With optPBE-vdW, we obtain for BiSbSSe2 [P3m1] a mean electron mass of 0.14 electron masses.